{"formula": "ordered Hf0.5Ti0.5N", "sg": "P4/mmm, tetragonal", "case": "(110)-oriented surface, 4.4 Å film", "xc": "RPBE", "electron work function [eV]": 2.45}